Formula, Space group, System, Theory, Remark, Result
Cu2YLaSi2, P-3m1, -, r2SCAN, -, ρ0λ along c 55.59 10⁻¹⁶ Ω m²
Cu3AuSn2, P-3m1, -, r2SCAN, -, ρ0λ along c 10.27 10⁻¹⁶ Ω m²
PtScY, P4/nmm, -, r2SCAN, -, ρ0λ along c 11.73 10⁻¹⁶ Ω m²
AlRh, I41/amd, on the lattice of AlCu, SG4, doubtful, ρ0λ along c 7.228 10⁻¹⁶ Ω m²
CuPt5, P4/mmm, -, r2SCAN, -, ρ0λ along c 7.223 10⁻¹⁶ Ω m²
RhZrHf4, P4/mmm, -, r2SCAN, -, ρ0λ along c 24.49 10⁻¹⁶ Ω m²
Ag4Si, I-42m, -, r2SCAN, -, ρ0λ along c 36.91 10⁻¹⁶ Ω m²
Ir3Mg2Sb, P-3m1, -, PBEsol, -, ρ0λ along c 22.36 10⁻¹⁶ Ω m²; Poisson's ratio (Voigt–Reuss–Hill average) 0.355; aggregate compressional wave velocity VP 4.387 km s⁻¹; polycrystalline shear wave velocity 2.081 km s⁻¹; θD from elastic constants 280.9 K
MgZrAg, P63/mmc, -, r2SCAN, -, ρ0λ along c 8.599 10⁻¹⁶ Ω m²
Sn2CuAuPd, P3m1, -, r2SCAN, -, ρ0λ along c 19.49 10⁻¹⁶ Ω m²
AlCu2Nb3, P4/mmm, -, r2SCAN, -, ρ0λ along c 50.14 10⁻¹⁶ Ω m²
MgAl4, I4/m, -, PBEsol, -, ρ0λ along c 6.108 10⁻¹⁶ Ω m²